First-principles data

* AgCrF3 (silver chromium fluoride) (No. 15): r2SCAN+U V/N 13.2 Å3/atom
* Cs3FeO4 (I222): r2SCAN+U formation energy -1.40 eV atom⁻¹